Formula & System & Theory & Remark & Result \\
\hline
Si0.5Ge0.5(100) with Si–OH and Ge–H on every dimer, alternating sides along the dimer row & F atom (bonded to Si of the surface; F-surface Si 1.63 Å) of reacted SF6 (split into F4S (with no bond to the surface) and 2 × F (on Si)), adsorbate coverage of 0.82 per nm² & PBEsol ΔSCF on r2SCAN+rVV10 geometries & its lab check passed, but had no case like this; one random arrangement of the alloy; other products may be lower & EB(F 1s) (adsorbate-free surface E_vac = 0, calibrated to one experimental line) 690.13 eV \\
clean GaN(10-10) surface & F atom (bonded to W; F-W 1.95 Å; one of 2 alike) of intact adsorbed WF6, adsorbate coverage of 1.01 per nm² & HSE06 ΔSCF on r2SCAN+rVV10 geometries & its lab check passed, but had no case like this; partly dissociated, with a bond stretched by over 18%; less sure, as electrons probably drifted into a level that the hole pulls down & EB(F 1s) (adsorbate-free surface E_vac = 0, calibrated to one experimental line) 689.77 eV \\
hydroxylated monoclinic ZrO2(-111), with 4.5 bridging OH per nm² & F atom (bonded to C; one of 7 alike) of intact adsorbed octafluorocyclobutane, coverage 0.75 per nm² & r2SCAN ΔSCF on r2SCAN+rVV10 geometries & its lab check passed, but had no case like this & EB(F 1s) (adsorbate-free surface E_vac = 0, calibrated to one experimental line) 694.19 eV \\
hydroxylated monoclinic HfO2(-111), with 2.3 terminal OH, 2.3 bridging OH and 2.3 H2O per nm² & F atom (in C5HF6O2; bonded to C; one of 6 alike) of reacted hexafluoroacetylacetone (enol) (split into C5HF6O2 (on Hf) and H (on O)), coverage 0.76 per nm² & PBEsol ΔSCF on r2SCAN+rVV10 geometries & its lab check passed, but had no case like this; other products may be lower & EB(F 1s) (adsorbate-free surface E_vac = 0, calibrated to one experimental line) 693.28 eV \\
clean MgO(100) surface & F atom (bonded to Mo; one of 2 alike) of intact adsorbed MoF6, adsorbate coverage of 0.71 per nm² & HSE06 ΔSCF on r2SCAN+rVV10 geometries & its lab check passed, but had no case like this; a bond of the surface opens; less sure, as electrons probably drifted into a level that the hole pulls down & EB(F 1s) (adsorbate-free surface E_vac = 0, calibrated to one experimental line) 689.42 eV \\
AlN(0001) slab with three F adatoms per four first-layer Al atoms & surface F atom (bonded to H and Al; donating an H bond to Br; level with the adsorbate-free surface's top heavy atom) beside reacted HBr (split into Br (on Al) and H (on F)), adsorbate coverage of 1.00 per nm² & HSE06 ΔSCF on r2SCAN+rVV10 geometries & its lab check passed, but had no case like this; the slab has an unscreened polarization field; the slab's own field lowers the top's lines by roughly 0.55 eV against the substrate's; other products may be lower & EB(F 1s) (adsorbate-free surface E_vac = 0, calibrated to one experimental line) 693.61 eV \\
clean wz-ZnO(10-10) surface & F atom (in F5Mo; bonded to Mo; F-Mo 1.83 Å) of reacted MoF6 (split into F5MoO (with O from the slab, on Zn) and F (on Zn)), adsorbate coverage of 0.75 per nm² & HSE06 ΔSCF on r2SCAN+rVV10 geometries & its lab check passed, but had no case like this; other products may be lower; less sure, as electrons probably drifted into a level that the hole pulls down & EB(F 1s) (adsorbate-free surface E_vac = 0, calibrated to one experimental line) 691.06 eV \\
pristine bixbyite-type Y2O3(111) & F atom (in F5Mo; bonded to Mo; F-Mo 1.84 Å; one of 3 alike) of reacted MoF6 (split into F5Mo (on O and Y) and F (on Y)), adsorbate coverage of 0.52 per nm² & HSE06 ΔSCF on r2SCAN+rVV10 geometries & its lab check passed, but had no case like this; other products may be lower; less sure, as electrons probably drifted into a level that the hole pulls down & EB(F 1s) (adsorbate-free surface E_vac = 0, calibrated to one experimental line) 690.39 eV \\
bare anatase-phase TiO2 (101) substrate & F atom (bonded to Ti of the surface; F-surface Ti 1.77 Å) of reacted XeF2 (split into Xe (with no bond to the surface) and 2 × F (on Ti)), adsorbate coverage of 0.86 per nm² & HSE06 ΔSCF on r2SCAN+rVV10 geometries & its lab check passed, but had no case like this; other products may be lower & EB(F 1s) (adsorbate-free surface E_vac = 0, calibrated to one experimental line) 689.25 eV \\
Ru(0001), with a quarter layer of O in hcp hollows (2×2) & F atom (bonded to Ti; one of 2 alike) of intact adsorbed TiF4, coverage 0.99 per nm² & r2SCAN ΔSCF on r2SCAN+rVV10 geometries & its lab check passed, but had no case like this; a bond of the surface opens & EB(F 1s) (EF = 0, calibrated to one experimental line) 683.55 eV \\
H-terminated 4H-SiC(0001) (one H per surface Si) & F atom (bonded to Si of the surface; accepting an H bond from F) of reacted F2 (split into F (on Si) and HF (with H from the slab, with no bond to the surface)), adsorbate coverage of 1.02 per nm² & PBEsol ΔSCF on r2SCAN+rVV10 geometries & other products may be lower & EB(F 1s) (adsorbate-free surface E_vac = 0, calibrated to one experimental line) 691.33 eV \\
Ge(100)-(2×1), with one H on each dimer atom & F atom (in HF, which has no bond to the surface; bonded to H; donating an H bond to F) of reacted F2 (split into HF (with H from the slab, with no bond to the surface) and F (on Ge)), coverage 0.78 per nm² & PBEsol ΔSCF on r2SCAN+rVV10 geometries & other products may be lower & EB(F 1s) (adsorbate-free surface E_vac = 0, calibrated to one experimental line) 690.51 eV \\